At the DFT-PBE level, RuCo₂ [C2/m, #12] shows a formation enthalpy of 0.17 eV/atom.
According to r²SCAN+rVV10, SrSc2B2O7 [R32] has a formation enthalpy of -3.21 eV/atom.